(001)-oriented Ca4O11Ti4 surface (P1) by r²SCAN+rVV10 -> surface energy 1.29 J/m2
(10-10)-oriented HfSe surface (P-6m2) by r2SCAN -> surface energy 1.57 J/m2